Relaxed structures from a DFT study of these cases:
- bis(ethylcyclopentadienyl)ruthenium adsorbed on a full inhibitor layer of (dimethylamino)trimethylsilane (bound by SiMe3(NMe2) → SiC5H14N* + ½ H2; 1.9 per nm²) on bare Ir(111)
- the reaction Ru(EtCp)2 → C14H17Ru* + H* (by C-H scission; Ru(EtCp)2 = bis(ethylcyclopentadienyl)ruthenium) at a full inhibitor layer of (dimethylamino)trimethylsilane (bound by SiMe3(NMe2) → SiC5H14N* + ½ H2; 1.9 per nm²) on bare Ir(111)
- the reaction Ru(EtCp)2 → Ru(EtCp)* + EtCp* (Ru(EtCp)2 = bis(ethylcyclopentadienyl)ruthenium) at a full inhibitor layer of (dimethylamino)trimethylsilane (bound by SiMe3(NMe2) → SiC5H14N* + ½ H2; 1.9 per nm²) on bare Ir(111)
- bis(ethylcyclopentadienyl)ruthenium adsorbed on a full inhibitor layer of (dimethylamino)trimethylsilane (bound by SiMe3(NMe2) → SiC5H14N* + ½ H2; 1.9 per nm²), less one molecule per cell, on bare Ir(111)
- the reaction Ru(EtCp)2 → Ru(EtCp)* + EtCp* (Ru(EtCp)2 = bis(ethylcyclopentadienyl)ruthenium) at a full inhibitor layer of (dimethylamino)trimethylsilane (bound by SiMe3(NMe2) → SiC5H14N* + ½ H2; 1.9 per nm²), less one molecule per cell, on bare Ir(111)

They can include metastable forms and reference structures, such as a clean host or a free molecule. Learned potentials proposed many of the starting structures, and made any amorphous part.

A slab (C29H60Ir100N3RuSi3), relaxed in r2SCAN+rVV10 with the first 50 atoms held:
196
Lattice="13.5546 0 0 -6.7773 11.7386 0 0 0 30" pbc="T T F"
Ir 0 1.565 6
Ir 2.711 1.565 6
Ir 5.422 1.565 6
Ir 8.133 1.565 6
Ir 10.844 1.565 6
Ir -1.355 3.913 6
Ir 1.356 3.913 6
Ir 4.066 3.913 6
Ir 6.777 3.913 6
Ir 9.488 3.913 6
Ir -2.711 6.261 6
Ir 0 6.261 6
Ir 2.711 6.261 6
Ir 5.422 6.261 6
Ir 8.133 6.261 6
Ir -4.066 8.608 6
Ir -1.355 8.608 6
Ir 1.356 8.608 6
Ir 4.066 8.608 6
Ir 6.777 8.608 6
Ir -5.422 10.956 6
Ir -2.711 10.956 6
Ir 0 10.956 6
Ir 2.711 10.956 6
Ir 5.422 10.956 6
Ir 1.355 0.783 8.213
Ir 4.066 0.783 8.213
Ir 6.777 0.783 8.213
Ir 9.488 0.783 8.213
Ir 12.199 0.783 8.213
Ir 0 3.13 8.213
Ir 2.711 3.13 8.213
Ir 5.422 3.13 8.213
Ir 8.133 3.13 8.213
Ir 10.844 3.13 8.213
Ir -1.356 5.478 8.213
Ir 1.355 5.478 8.213
Ir 4.066 5.478 8.213
Ir 6.777 5.478 8.213
Ir 9.488 5.478 8.213
Ir -2.711 7.826 8.213
Ir 0 7.826 8.213
Ir 2.711 7.826 8.213
Ir 5.422 7.826 8.213
Ir 8.133 7.826 8.213
Ir -4.066 10.174 8.213
Ir -1.355 10.174 8.213
Ir 1.355 10.174 8.213
Ir 4.066 10.174 8.213
Ir 6.777 10.174 8.213
Ir -0.002 0.006 10.375
Ir 2.721 0.012 10.419
Ir 10.838 -0.001 10.399
Ir 1.359 2.345 10.397
Ir 4.061 2.343 10.394
Ir 6.777 2.34 10.378
Ir 9.504 2.339 10.394
Ir 12.194 2.352 10.43
Ir -2.699 4.681 10.403
Ir -0.014 4.683 10.406
Ir 2.715 4.7 10.376
Ir 5.422 4.713 10.406
Ir 8.137 4.69 10.377
Ir -4.061 7.044 10.371
Ir -1.344 7.043 10.37
Ir 6.765 7.039 10.388
Ir 1.366 7.054 10.402
Ir 4.071 7.052 10.445
Ir -5.421 9.396 10.378
Ir -2.704 9.411 10.404
Ir 0.013 9.385 10.397
Ir 2.714 9.375 10.434
Ir 5.409 9.386 10.392
Ir -1.372 11.728 10.417
Ir 1.363 11.727 10.38
Ir 0.015 1.559 12.545
Ir 5.447 1.579 12.544
Ir 1.359 3.933 12.539
Ir 4.067 3.931 12.541
Ir 6.794 3.887 12.542
Ir 9.479 3.91 12.543
Ir 8.164 6.249 12.529
Ir -2.717 6.28 12.542
Ir -0.02 6.251 12.541
Ir -4.077 8.594 12.539
Ir -1.373 8.596 12.532
Ir 6.808 8.624 12.529
Ir -5.436 10.953 12.549
Ir 0.015 10.969 12.549
Ir 5.442 10.966 12.532
Ir 8.119 1.562 12.554
Ir 2.706 6.204 12.579
Ir 2.683 10.968 12.556
Ir 10.837 1.535 12.684
Ir 2.715 1.601 12.675
Ir -1.367 3.922 12.718
Ir 5.482 6.241 12.707
Ir 4.14 8.646 12.717
Ir -2.732 10.951 12.704
Ir 1.275 8.628 12.803
H 2.7 7.81 13.535
C 10.898 1.24 14.777
C 2.949 1.893 14.757
H 7.898 6.133 14.819
C 0.682 8.43 14.847
C 4.549 8.89 14.785
H -0.402 8.591 14.852
H 5.54 9.344 14.929
H 11.755 0.609 15.041
H 3.96 2.272 14.958
N -1.36 3.956 15.001
H 0.74 4.149 15.003
H 9.015 4.237 14.95
N 5.784 6.218 14.998
H -5.996 10.703 14.958
H -0.698 10.681 14.982
N -2.798 10.904 14.973
H 10.001 0.692 15.095
H 2.27 2.661 15.134
H 6.462 4.22 15.088
H 2.612 5.908 15.116
H 0.817 7.376 15.099
H 7.253 7.751 15.144
H -2.378 8.835 15.137
H -4.093 9.236 15.072
H 0.147 2.486 15.177
H 4.708 4.408 15.211
H -2.523 5.725 15.163
H -0.769 5.972 15.188
H 3.847 9.624 15.186
H 5.525 0.589 15.257
C 7.132 6.692 15.379
C -0.029 3.523 15.474
C 5.661 4.838 15.513
C -1.577 5.32 15.532
C -3.127 9.551 15.475
C -1.457 11.28 15.488
H 1.31 10.346 15.627
Si 2.777 0.336 15.704
Si 10.944 2.818 15.715
Si 4.567 7.331 15.777
C -5.68 11.27 15.841
C 9.311 3.701 15.859
C 1.283 9.294 15.946
H 0.342 0.305 16.003
H 8.534 2.952 16.046
C 3.033 6.309 16.046
H 2.323 9.027 16.132
H 7.305 6.522 16.449
H 0.049 3.621 16.563
H 5.75 4.827 16.609
H -1.576 5.308 16.632
H 2.263 6.888 16.561
H -3.158 9.547 16.572
H -1.391 11.109 16.566
H 9.318 4.409 16.692
H 3.281 5.461 16.69
H -5.697 10.6 16.708
H -1.215 7.871 16.785
C 0.506 9.225 17.238
H 6.107 8.428 17.416
C 3.294 0.638 17.49
C 11.471 2.467 17.49
C 5.214 7.802 17.483
C -0.742 8.56 17.465
H 4.195 1.248 17.574
H 12.355 1.831 17.558
H 2.48 1.183 17.981
H 10.648 1.931 17.972
H 4.44 8.4 17.976
H -1.901 3.37 18.08
H 1.116 5.216 18.101
H 5.441 6.953 18.134
H -3.323 11.457 18.06
C 0.767 10.017 18.403
H 1.636 10.643 18.546
C -1.269 8.979 18.727
H 3.249 6.712 18.796
C 1.2 5.832 18.984
Ru 0.584 7.929 19.066
H -2.203 8.66 19.166
C 2.327 6.63 19.346
C -0.329 9.885 19.31
H -0.769 5.53 20.009
C 0.204 5.999 19.993
H -0.428 10.376 20.266
C 2.036 7.306 20.573
H 3.596 8.745 20.653
C 0.719 6.905 20.971
C 2.971 8.176 21.348
H 4.478 6.659 21.729
H 0.202 7.245 21.857
H 2.392 8.906 21.92
C 3.859 7.361 22.292
H 4.52 8.011 22.869
H 3.253 6.783 22.991

A slab (C29H60Ir100N3RuSi3), relaxed in r2SCAN+rVV10 with the first 50 atoms held:
196
Lattice="13.5546 0 0 -6.7773 11.7386 0 0 0 30" pbc="T T F"
Ir 0 1.565 6
Ir 2.711 1.565 6
Ir 5.422 1.565 6
Ir 8.133 1.565 6
Ir 10.844 1.565 6
Ir -1.355 3.913 6
Ir 1.356 3.913 6
Ir 4.066 3.913 6
Ir 6.777 3.913 6
Ir 9.488 3.913 6
Ir -2.711 6.261 6
Ir 0 6.261 6
Ir 2.711 6.261 6
Ir 5.422 6.261 6
Ir 8.133 6.261 6
Ir -4.066 8.608 6
Ir -1.355 8.608 6
Ir 1.356 8.608 6
Ir 4.066 8.608 6
Ir 6.777 8.608 6
Ir -5.422 10.956 6
Ir -2.711 10.956 6
Ir 0 10.956 6
Ir 2.711 10.956 6
Ir 5.422 10.956 6
Ir 1.355 0.783 8.213
Ir 4.066 0.783 8.213
Ir 6.777 0.783 8.213
Ir 9.488 0.783 8.213
Ir 12.199 0.783 8.213
Ir 0 3.13 8.213
Ir 2.711 3.13 8.213
Ir 5.422 3.13 8.213
Ir 8.133 3.13 8.213
Ir 10.844 3.13 8.213
Ir -1.356 5.478 8.213
Ir 1.355 5.478 8.213
Ir 4.066 5.478 8.213
Ir 6.777 5.478 8.213
Ir 9.488 5.478 8.213
Ir -2.711 7.826 8.213
Ir 0 7.826 8.213
Ir 2.711 7.826 8.213
Ir 5.422 7.826 8.213
Ir 8.133 7.826 8.213
Ir -4.066 10.174 8.213
Ir -1.355 10.174 8.213
Ir 1.355 10.174 8.213
Ir 4.066 10.174 8.213
Ir 6.777 10.174 8.213
Ir -0.002 0.006 10.372
Ir 2.719 0.013 10.421
Ir 10.835 0.002 10.402
Ir 1.358 2.345 10.396
Ir 4.066 2.343 10.397
Ir 6.779 2.34 10.386
Ir 9.497 2.334 10.416
Ir 12.19 2.351 10.434
Ir -0.016 4.684 10.405
Ir 2.715 4.704 10.387
Ir 5.424 4.709 10.409
Ir 8.138 4.687 10.379
Ir 10.852 4.676 10.406
Ir -4.061 7.044 10.371
Ir -1.346 7.044 10.368
Ir 6.766 7.04 10.386
Ir 1.364 7.058 10.401
Ir 4.074 7.05 10.436
Ir -5.422 9.396 10.378
Ir -2.704 9.412 10.403
Ir 0.015 9.39 10.405
Ir 2.71 9.383 10.434
Ir 5.406 9.385 10.398
Ir -1.369 11.731 10.415
Ir 1.362 11.733 10.39
Ir 0.019 1.557 12.544
Ir 5.432 1.577 12.54
Ir 1.361 3.935 12.539
Ir 4.063 3.932 12.544
Ir 6.788 3.901 12.538
Ir -2.714 6.278 12.543
Ir -0.005 6.256 12.536
Ir 8.16 6.252 12.53
Ir -4.078 8.591 12.539
Ir -1.371 8.598 12.532
Ir 6.806 8.626 12.53
Ir -5.442 10.949 12.549
Ir 0.002 10.954 12.548
Ir 5.443 10.963 12.531
Ir 8.11 1.558 12.646
Ir 9.481 3.925 12.55
Ir 2.705 6.251 12.564
Ir 2.687 10.944 12.553
Ir 10.85 1.53 12.68
Ir 2.715 1.606 12.679
Ir -1.362 3.924 12.72
Ir 5.468 6.248 12.709
Ir 4.085 8.617 12.668
Ir -2.732 10.947 12.703
Ir 1.329 8.603 12.766
H 8.039 1.547 14.232
C 4.428 8.837 14.738
C 10.938 1.242 14.775
C 2.966 1.888 14.76
C 0.744 8.373 14.81
H -0.345 8.524 14.795
H 7.866 6.195 14.861
H 5.414 9.298 14.9
H 11.819 0.644 15.037
H 3.98 2.264 14.954
N -1.338 3.947 14.993
H 0.763 4.12 14.997
H 9.015 4.23 14.953
H 2.541 5.83 15.02
N 5.747 6.22 14.98
H -0.691 10.635 14.969
H -6.029 10.771 14.968
N -2.786 10.893 14.968
H 10.063 0.665 15.098
H 0.156 2.459 15.142
H 2.294 2.656 15.147
H 6.504 4.252 15.091
H 0.877 7.317 15.051
H 7.167 7.8 15.133
H -2.386 8.822 15.113
H -4.1 9.239 15.064
H 3.716 9.567 15.125
H 5.561 0.556 15.248
H 4.741 4.368 15.175
H -2.473 5.732 15.166
H -0.715 5.952 15.19
C 7.071 6.743 15.388
C -0.011 3.492 15.456
C 5.67 4.837 15.495
C -1.532 5.311 15.532
C -3.127 9.541 15.462
C -1.438 11.25 15.477
H 1.328 10.28 15.649
Si 2.8 0.331 15.709
Si 10.958 2.82 15.713
Si 4.462 7.282 15.727
C 9.341 3.729 15.871
C 1.296 9.222 15.947
C -5.661 11.279 15.866
C 2.965 6.201 15.962
H 0.387 0.32 16.109
H 8.564 3.003 16.127
H 2.328 8.957 16.173
H 0.068 3.569 16.547
H 7.216 6.602 16.466
H 2.19 6.744 16.508
H 5.735 4.832 16.593
H -1.529 5.294 16.631
H 3.237 5.332 16.566
H -3.15 9.53 16.559
H -1.37 11.075 16.555
H 9.396 4.474 16.671
H -1.245 7.81 16.693
H -5.657 10.562 16.694
C 0.486 9.124 17.216
H 5.904 8.442 17.411
C -0.771 8.467 17.403
C 3.336 0.63 17.49
C 11.484 2.473 17.491
C 5.05 7.763 17.454
H 4.252 1.219 17.563
H 12.359 1.825 17.563
H 4.232 8.301 17.945
H 2.54 1.197 17.984
H 10.654 1.951 17.977
H 1.023 5.074 17.967
H -1.876 3.377 18.075
H 5.318 6.917 18.093
H -3.298 11.448 18.062
C 0.741 9.872 18.411
H 1.614 10.486 18.585
H 3.169 6.509 18.734
C -1.313 8.853 18.67
C 1.102 5.663 18.868
Ru 0.521 7.767 19.004
H -2.259 8.535 19.084
C 2.237 6.43 19.269
C -0.37 9.726 19.296
H -0.885 5.363 19.86
C 0.095 5.817 19.868
H -0.479 10.191 20.265
C 1.942 7.074 20.511
H 3.538 8.466 20.657
C 0.613 6.685 20.879
C 2.884 7.899 21.326
H 4.332 6.325 21.703
H 0.091 7.002 21.771
H 2.313 8.633 21.903
C 3.729 7.039 22.268
H 3.093 6.469 22.948
H 4.402 7.655 22.866

A slab (C15H42Ir100N3Si3), relaxed in r2SCAN+rVV10 with the first 50 atoms held:
163
Lattice="13.5546 0 0 -6.7773 11.7386 0 0 0 25" pbc="T T F"
Ir 0 1.565 6
Ir 2.711 1.565 6
Ir 5.422 1.565 6
Ir 8.133 1.565 6
Ir 10.844 1.565 6
Ir -1.355 3.913 6
Ir 1.356 3.913 6
Ir 4.066 3.913 6
Ir 6.777 3.913 6
Ir 9.488 3.913 6
Ir -2.711 6.261 6
Ir 0 6.261 6
Ir 2.711 6.261 6
Ir 5.422 6.261 6
Ir 8.133 6.261 6
Ir -4.066 8.608 6
Ir -1.355 8.608 6
Ir 1.356 8.608 6
Ir 4.066 8.608 6
Ir 6.777 8.608 6
Ir -5.422 10.956 6
Ir -2.711 10.956 6
Ir 0 10.956 6
Ir 2.711 10.956 6
Ir 5.422 10.956 6
Ir 1.355 0.783 8.213
Ir 4.066 0.783 8.213
Ir 6.777 0.783 8.213
Ir 9.488 0.783 8.213
Ir 12.199 0.783 8.213
Ir 0 3.13 8.213
Ir 2.711 3.13 8.213
Ir 5.422 3.13 8.213
Ir 8.133 3.13 8.213
Ir 10.844 3.13 8.213
Ir -1.356 5.478 8.213
Ir 1.355 5.478 8.213
Ir 4.066 5.478 8.213
Ir 6.777 5.478 8.213
Ir 9.488 5.478 8.213
Ir -2.711 7.826 8.213
Ir 0 7.826 8.213
Ir 2.711 7.826 8.213
Ir 5.422 7.826 8.213
Ir 8.133 7.826 8.213
Ir -4.066 10.174 8.213
Ir -1.355 10.174 8.213
Ir 1.355 10.174 8.213
Ir 4.066 10.174 8.213
Ir 6.777 10.174 8.213
Ir 0.003 0.004 10.381
Ir 2.724 0.007 10.433
Ir 10.847 0.008 10.396
Ir 1.361 2.343 10.402
Ir 4.059 2.342 10.398
Ir 6.777 2.347 10.383
Ir 9.503 2.345 10.398
Ir -1.358 2.354 10.436
Ir -2.7 4.683 10.406
Ir -0.015 4.683 10.414
Ir 2.716 4.698 10.382
Ir 5.421 4.715 10.411
Ir 8.134 4.694 10.383
Ir -4.064 7.043 10.376
Ir -1.353 7.041 10.373
Ir 1.363 7.043 10.379
Ir 6.763 7.039 10.399
Ir 4.077 7.051 10.434
Ir -5.421 9.395 10.385
Ir -2.711 9.41 10.408
Ir 0.002 9.393 10.382
Ir 2.724 9.386 10.405
Ir 5.413 9.387 10.4
Ir -1.371 11.735 10.405
Ir 1.362 11.737 10.379
Ir 5.45 1.581 12.544
Ir 1.367 3.93 12.544
Ir 4.063 3.923 12.544
Ir 9.475 3.916 12.549
Ir -2.716 6.282 12.545
Ir 8.152 6.254 12.545
Ir -1.34 8.594 12.547
Ir 6.799 8.621 12.546
Ir 0.019 10.948 12.544
Ir 2.688 10.96 12.541
Ir 5.443 10.961 12.54
Ir 0.016 1.552 12.552
Ir 8.117 1.565 12.554
Ir 6.789 3.898 12.553
Ir 0.006 6.277 12.554
Ir 2.694 6.255 12.56
Ir -4.078 8.589 12.551
Ir 1.342 8.6 12.555
Ir -5.437 10.945 12.56
Ir 10.837 1.542 12.682
Ir 2.718 1.588 12.687
Ir -1.36 3.929 12.714
Ir 5.436 6.257 12.715
Ir 4.064 8.634 12.671
Ir -2.698 10.933 12.705
C 10.853 1.303 14.782
C 2.944 1.767 14.779
C 4.082 8.887 14.769
H 9.06 4.434 14.946
H 3.914 2.236 14.992
N -1.337 3.972 14.984
H 0.772 4.026 14.965
H 2.437 5.629 15.002
N 5.523 6.267 14.99
H 7.642 6.274 14.973
H -5.784 10.441 14.962
H -0.463 10.737 14.962
N -2.579 10.848 14.984
H 11.698 0.667 15.073
H 9.946 0.77 15.095
H -2.405 5.8 15.137
H -1.905 8.848 15.116
H -3.665 9.031 15.142
H 3.165 9.405 15.082
H 4.918 9.54 15.054
H 5.669 0.636 15.174
H 0.075 2.412 15.191
H 2.196 2.45 15.187
H 6.262 4.293 15.161
H 4.496 4.426 15.187
H -0.643 5.961 15.16
H 6.903 7.87 15.177
C -1.253 11.327 15.447
C -0.032 3.466 15.459
C 5.422 4.891 15.528
C -1.481 5.35 15.508
C 6.819 6.815 15.454
C -2.728 9.467 15.494
Si 2.91 0.187 15.711
Si 10.916 2.893 15.701
Si 4.189 7.308 15.702
C 9.317 3.841 15.83
C 2.615 6.313 15.838
H 1.768 7.005 15.866
C -5.485 11.005 15.853
H 8.503 3.124 15.974
H -6.281 11.73 16.05
H 0.063 3.592 16.544
H 6.91 6.704 16.541
H -1.163 11.207 16.532
H 5.447 4.909 16.626
H -1.486 5.339 16.607
H -2.702 9.464 16.593
H 9.342 4.514 16.694
H -5.447 10.311 16.699
H 2.616 5.727 16.763
C 3.406 0.539 17.494
C 11.415 2.537 17.483
C 4.677 7.697 17.479
H 5.507 8.402 17.543
H 4.263 1.211 17.569
H 12.269 1.861 17.558
H 2.559 1.035 17.98
H 10.565 2.042 17.963
H 3.812 8.168 17.955
H -1.921 3.434 18.069
H 4.926 6.813 18.073
H -3.154 11.378 18.076

A slab (C29H60Ir100N3RuSi3), relaxed in r2SCAN+rVV10 with the first 50 atoms held:
196
Lattice="13.5546 0 0 -6.7773 11.7386 0 0 0 30" pbc="T T F"
Ir 0 1.565 6
Ir 2.711 1.565 6
Ir 5.422 1.565 6
Ir 8.133 1.565 6
Ir 10.844 1.565 6
Ir -1.355 3.913 6
Ir 1.356 3.913 6
Ir 4.066 3.913 6
Ir 6.777 3.913 6
Ir 9.488 3.913 6
Ir -2.711 6.261 6
Ir 0 6.261 6
Ir 2.711 6.261 6
Ir 5.422 6.261 6
Ir 8.133 6.261 6
Ir -4.066 8.608 6
Ir -1.355 8.608 6
Ir 1.356 8.608 6
Ir 4.066 8.608 6
Ir 6.777 8.608 6
Ir -5.422 10.956 6
Ir -2.711 10.956 6
Ir 0 10.956 6
Ir 2.711 10.956 6
Ir 5.422 10.956 6
Ir 1.355 0.783 8.213
Ir 4.066 0.783 8.213
Ir 6.777 0.783 8.213
Ir 9.488 0.783 8.213
Ir 12.199 0.783 8.213
Ir 0 3.13 8.213
Ir 2.711 3.13 8.213
Ir 5.422 3.13 8.213
Ir 8.133 3.13 8.213
Ir 10.844 3.13 8.213
Ir -1.356 5.478 8.213
Ir 1.355 5.478 8.213
Ir 4.066 5.478 8.213
Ir 6.777 5.478 8.213
Ir 9.488 5.478 8.213
Ir -2.711 7.826 8.213
Ir 0 7.826 8.213
Ir 2.711 7.826 8.213
Ir 5.422 7.826 8.213
Ir 8.133 7.826 8.213
Ir -4.066 10.174 8.213
Ir -1.355 10.174 8.213
Ir 1.355 10.174 8.213
Ir 4.066 10.174 8.213
Ir 6.777 10.174 8.213
Ir 0.002 0.004 10.382
Ir 2.723 0.007 10.435
Ir 10.847 0.008 10.401
Ir 1.359 2.342 10.41
Ir 4.058 2.341 10.4
Ir 6.775 2.345 10.384
Ir 9.501 2.345 10.398
Ir -1.361 2.356 10.435
Ir -2.703 4.685 10.408
Ir -0.016 4.681 10.416
Ir 2.709 4.698 10.387
Ir 5.416 4.699 10.386
Ir 8.135 4.693 10.384
Ir -4.064 7.046 10.38
Ir -1.353 7.042 10.378
Ir 1.357 7.044 10.377
Ir 6.773 7.046 10.381
Ir 4.067 7.057 10.408
Ir -5.42 9.398 10.383
Ir -2.712 9.41 10.412
Ir 0.001 9.392 10.383
Ir 2.724 9.388 10.402
Ir 5.409 9.388 10.408
Ir -1.37 11.735 10.41
Ir 1.36 11.736 10.381
Ir 8.119 1.564 12.549
Ir -2.722 6.28 12.547
Ir -1.341 8.594 12.55
Ir 2.686 10.956 12.544
Ir 5.443 10.958 12.546
Ir 0.006 1.55 12.551
Ir 5.438 1.579 12.552
Ir 1.371 3.935 12.551
Ir 4.07 3.926 12.559
Ir 6.777 3.912 12.553
Ir 9.468 3.919 12.551
Ir 0.002 6.275 12.552
Ir 2.703 6.259 12.56
Ir 5.429 6.257 12.562
Ir 8.137 6.258 12.556
Ir -4.076 8.59 12.555
Ir 1.348 8.601 12.555
Ir 6.796 8.602 12.552
Ir -5.448 10.946 12.554
Ir 0.019 10.953 12.551
Ir 10.832 1.544 12.685
Ir 2.714 1.586 12.686
Ir -1.363 3.935 12.721
Ir 4.065 8.609 12.723
Ir -2.693 10.932 12.72
H 5.334 6.038 14.636
C 10.841 1.336 14.789
C 2.654 1.653 14.793
C 4.157 8.987 14.817
H 6.369 1.271 14.942
N -1.364 4.016 14.984
H 0.749 4.087 14.988
H 9.032 4.52 14.952
H -3.914 9.052 14.969
H 5.172 9.344 15.032
H 3.518 9.87 14.986
N -2.711 10.802 14.963
H 11.692 0.713 15.09
H 9.937 0.799 15.106
H 1.698 1.23 15.124
H 2.669 2.698 15.126
H -2.461 5.835 15.108
H 1.962 6.275 15.146
H -1.513 9.064 15.103
H -4.822 10.565 15.136
H 0.06 2.476 15.246
H -0.698 6.017 15.158
H -0.608 10.584 15.184
H 6.386 7.296 15.346
C -3.904 10.049 15.432
C -0.058 3.533 15.483
C -1.535 5.397 15.493
H 1.253 7.824 15.546
C -1.528 10.088 15.498
C 5.839 6.387 15.578
Si 3.987 0.748 15.68
Si 10.881 2.937 15.695
C 5.687 1.519 15.761
H 5.585 2.608 15.761
C 9.276 3.883 15.81
H 6.536 5.588 15.849
H 8.455 3.166 15.911
H 3.706 4.922 15.92
C 1.945 7.056 15.912
Si 3.596 7.878 16.202
H -3.88 9.922 16.519
H 0.021 3.683 16.567
H -1.56 5.395 16.592
N 4.84 6.587 16.632
H 6.405 8.982 16.578
H -1.582 10.042 16.593
H 6.167 1.218 16.699
H 9.288 4.519 16.703
H 8.154 6.922 16.742
C 4.184 5.273 16.844
H 1.533 6.637 16.836
H 4.94 4.545 17.14
C 7.052 8.768 17.421
H 2.582 9.73 17.433
C 3.471 0.584 17.478
C 11.364 2.589 17.482
C 8.024 7.708 17.475
H 2.451 0.217 17.595
H 12.239 1.942 17.569
H 3.436 5.341 17.633
C 3.325 8.969 17.697
H -6.616 11.722 17.651
H 3.521 1.584 17.923
H 10.524 2.061 17.945
H 4.232 9.477 18.028
H -2.013 3.491 18.074
H -2.649 11.674 18.064
C 7.477 9.785 18.335
C -4.538 8.102 18.405
Ru 5.999 7.073 18.522
H 2.933 8.395 18.539
C 6.776 11.09 18.539
H 5.692 10.927 18.561
H -3.675 7.512 18.687
C -4.877 9.36 18.924
H 5.373 4.365 19.44
H -4.336 9.886 19.7
C 0.424 0.12 19.783
H 1.488 0.364 19.755
C 5.583 5.368 19.779
H -0.131 1.056 19.872
H 7.826 5.395 19.905
C 6.889 5.916 20.033
H 3.556 6.305 19.951
C 4.63 6.388 20.049
C 6.735 7.255 20.508
C 5.337 7.573 20.471
H 5.275 9.696 20.541
H 3.701 8.926 20.596
H 7.025 11.271 20.687
H 7.531 7.938 20.763
C 4.727 8.847 20.959
C 4.747 8.922 22.487
H 4.275 9.842 22.837
H 4.215 8.077 22.926
H 5.772 8.902 22.862

A slab (C24H46Ir100N2RuSi2), relaxed in r2SCAN+rVV10 with the first 50 atoms held:
175
Lattice="13.5546 0 0 -6.7773 11.7386 0 0 0 27.5" pbc="T T F"
Ir 0 1.565 6
Ir 2.711 1.565 6
Ir 5.422 1.565 6
Ir 8.133 1.565 6
Ir 10.844 1.565 6
Ir -1.355 3.913 6
Ir 1.356 3.913 6
Ir 4.066 3.913 6
Ir 6.777 3.913 6
Ir 9.488 3.913 6
Ir -2.711 6.261 6
Ir 0 6.261 6
Ir 2.711 6.261 6
Ir 5.422 6.261 6
Ir 8.133 6.261 6
Ir -4.066 8.608 6
Ir -1.355 8.608 6
Ir 1.356 8.608 6
Ir 4.066 8.608 6
Ir 6.777 8.608 6
Ir -5.422 10.956 6
Ir -2.711 10.956 6
Ir 0 10.956 6
Ir 2.711 10.956 6
Ir 5.422 10.956 6
Ir 1.355 0.783 8.213
Ir 4.066 0.783 8.213
Ir 6.777 0.783 8.213
Ir 9.488 0.783 8.213
Ir 12.199 0.783 8.213
Ir 0 3.13 8.213
Ir 2.711 3.13 8.213
Ir 5.422 3.13 8.213
Ir 8.133 3.13 8.213
Ir 10.844 3.13 8.213
Ir -1.356 5.478 8.213
Ir 1.355 5.478 8.213
Ir 4.066 5.478 8.213
Ir 6.777 5.478 8.213
Ir 9.488 5.478 8.213
Ir -2.711 7.826 8.213
Ir 0 7.826 8.213
Ir 2.711 7.826 8.213
Ir 5.422 7.826 8.213
Ir 8.133 7.826 8.213
Ir -4.066 10.174 8.213
Ir -1.355 10.174 8.213
Ir 1.355 10.174 8.213
Ir 4.066 10.174 8.213
Ir 6.777 10.174 8.213
Ir 10.838 0.005 10.397
Ir 1.346 2.34 10.375
Ir 4.065 2.345 10.376
Ir 6.78 2.341 10.371
Ir 9.492 2.339 10.397
Ir 12.18 2.35 10.423
Ir -2.706 4.697 10.414
Ir -0.024 4.686 10.413
Ir 2.713 4.7 10.374
Ir 5.422 4.711 10.4
Ir 8.137 4.699 10.383
Ir 1.357 7.043 10.381
Ir 4.08 7.046 10.434
Ir 6.766 7.043 10.403
Ir -4.058 7.054 10.394
Ir -1.356 7.051 10.391
Ir -5.413 9.399 10.433
Ir -2.703 9.395 10.419
Ir -0.006 9.391 10.406
Ir 2.719 9.381 10.404
Ir 5.422 9.385 10.399
Ir -4.067 11.724 10.405
Ir -1.349 11.727 10.388
Ir 1.349 11.726 10.39
Ir 6.779 11.732 10.393
Ir 0.006 1.592 12.523
Ir 2.709 1.601 12.543
Ir 5.418 1.591 12.544
Ir 8.103 1.567 12.548
Ir 1.362 3.912 12.55
Ir 4.044 3.899 12.545
Ir 6.791 3.896 12.536
Ir 0.003 6.253 12.547
Ir 8.154 6.261 12.546
Ir 1.384 8.588 12.538
Ir 2.681 10.943 12.534
Ir 5.399 10.94 12.525
Ir 9.47 3.912 12.553
Ir 2.692 6.235 12.552
Ir -2.724 6.29 12.556
Ir 6.781 8.596 12.556
Ir -2.731 10.988 12.561
Ir 10.816 1.532 12.674
Ir -1.38 3.913 12.715
Ir 5.44 6.225 12.705
Ir -4.048 8.625 12.668
Ir -1.307 8.582 12.706
Ir 4.076 8.61 12.706
Ir -0.051 10.979 12.655
Ir -5.449 10.982 12.775
C -0.559 10.554 14.649
H 13.349 0.139 14.728
C -0.871 9.053 14.728
C 10.746 1.199 14.76
H 1.218 8.612 14.781
C 4.079 8.691 14.821
Ru -3.66 10.346 14.841
C -6.012 11.375 14.836
H 7.679 5.882 14.941
H 9.782 0.745 15.027
N -1.421 3.893 15.009
H 0.686 4.089 15.018
H 8.932 4.151 14.982
H 2.324 5.681 14.981
N 5.575 6.049 14.975
H 11.506 0.476 15.077
H 6.27 4.055 15.051
H 4.509 4.206 15.055
H -2.634 5.627 15.145
H 4.864 9.383 15.147
H 0.391 10.816 15.139
H -0.896 5.916 15.177
H 7.093 7.516 15.198
H 3.144 9.152 15.163
H 2.123 1.403 15.257
H 0.093 2.439 15.257
H 0.248 7.253 15.265
H 6.873 9.292 15.311
C 5.432 4.648 15.435
C 6.909 6.477 15.446
C 0.317 8.335 15.371
C -1.687 11.18 15.413
C 1.835 0.391 15.511
C -0.087 3.486 15.506
C -1.682 5.251 15.528
H 5.088 0.507 15.628
C -2.086 8.966 15.614
C 7.541 10.098 15.566
Si 10.88 2.756 15.72
Si 4.271 7.093 15.727
C 9.261 3.66 15.904
C 2.761 6.017 15.929
H -2.423 8.011 16.005
H 8.49 2.925 16.159
C -2.172 10.185 16.334
H 5.444 4.608 16.534
H 3.005 5.129 16.518
H 7 6.318 16.528
H 1.994 6.567 16.473
H -0.02 3.625 16.591
H -1.693 5.251 16.628
C -4.503 11.414 16.631
H 9.302 4.408 16.701
C -5.16 10.127 16.663
C 0.551 8.713 16.838
H 0.448 9.788 16.995
H 1.556 8.436 17.161
H 2.941 0.065 17.386
H 8.042 8.174 17.395
H -2.468 10.31 17.366
H 12.328 1.717 17.496
C 11.437 2.349 17.473
C 4.832 7.484 17.484
H -0.162 8.211 17.497
H 5.684 8.166 17.508
C -5.025 9.091 17.732
H 10.626 1.785 17.945
H -3.972 8.84 17.896
H 4.005 7.987 17.996
H 11.624 3.228 18.096
H 5.084 6.598 18.072
H 6.859 9.816 18.921
C 7.912 9.56 19.052
H -5.13 10.446 19.43
H 7.981 8.779 19.812
